According to derived from AMSET without the carriers' screening of phonons (r2SCAN's bands fitted to HSE06's, with spin-orbit coupling), and from the phonons' Boltzmann equation (r2SCAN), YPS [Pnma, #62] has a maximum p-type thermoelectric figure of merit at 900 K (κL scaled from 300 K) of 0.28. According to derived from AMSET without the carriers' screening of phonons (r2SCAN's bands fitted to HSE06's, with spin-orbit coupling), and from the phonons' Boltzmann equation (r2SCAN), Cu₂ZnTiTe₄ [P3₁, #144] (temperature: 300) has a maximum p-type thermoelectric figure of merit at 900 K (κL scaled from 300 K) of 0.7. According to derived from AMSET without the carriers' screening of phonons (r2SCAN's bands fitted to HSE06's, with spin-orbit coupling), and from the phonons' Boltzmann equation (r2SCAN), La₃Au₃Bi₄ [I4̄3d, #220] (temperature: 300) has a maximum p-type thermoelectric figure of merit at 900 K (κL scaled from 300 K) of 2.57. According to derived from AMSET without the carriers' screening of phonons (r2SCAN's bands fitted to HSE06's, with spin-orbit coupling), and from the phonons' Boltzmann equation (r2SCAN), InS [Pnnm] has a maximum p-type thermoelectric figure of merit at 900 K (κL scaled from 300 K) of 0.26. At the derived from AMSET without the carriers' screening of phonons (r2SCAN's bands fitted to HSE06's, with spin-orbit coupling), and from the phonons' Boltzmann equation (r2SCAN) level, Ag₄MgCdGe₂Te₈ [P4̄, #81] (temperature: 300) shows a maximum p-type thermoelectric figure of merit at 900 K (κL scaled from 300 K) of 2.78. According to derived from AMSET without the carriers' screening of phonons (r2SCAN's bands fitted to HSE06's, with spin-orbit coupling), and from the phonons' Boltzmann equation (r2SCAN+rVV10), YBi₃Te₆ [R3̄m, #166] (temperature: 300) has a maximum p-type thermoelectric figure of merit at 900 K (κL scaled from 300 K) of 0.6. According to derived from AMSET without the carriers' screening of phonons (r2SCAN's bands fitted to HSE06's, with spin-orbit coupling), and from the phonons' Boltzmann equation (r2SCAN+rVV10), NaBiTeSe [R3̄m, #166] has a maximum p-type thermoelectric figure of merit at 900 K (κL scaled from 300 K) of 1.71. According to derived from AMSET without the carriers' screening of phonons (r2SCAN's bands fitted to HSE06's, with spin-orbit coupling), and from the phonons' Boltzmann equation (r2SCAN), rutile tin dioxide has a maximum p-type thermoelectric figure of merit at 900 K (κL scaled from 300 K) of 0.010.